MoVS$_{3}$Se, atomically thin sheet; LDA+SOC; electronic density of states near the Fermi level (within about 0.4 eV) 0.586 states/eV per atom